Simulation summary

Formula & Space group & Theory & Absorption of a small sphere in water (400 to 700 nm) [μm²/μm³] & Absorption of a small sphere in water (700 to 1350 nm) [μm²/μm³] \\
\hline
KAu₄In₆ & P6̄m2 & DFT-r2SCAN & 14 & 2.4 \\
Nb2Ni4Zn3 & P-3m1 & DFT-r2SCAN & 9.9 & 4.7 \\
Mn₂TiSb & Fm3̄m & DFT-r2SCAN & 14 & 4.1 \\
Zr₂TaC₃ & Pnma & DFT-r2SCAN & 11 & 14 \\